Calculated properties

GGA-PBEsol gives Ce2MnIr2 (C2/m, #12) a magnetic moment of 0.00 μB per atom.

WC predicts that Ba2TiSnO6 (P4/mmm, #123) (sheared by +3.6% between the [001] and [110] axes) has an electron effective mass of 0.39 electron masses.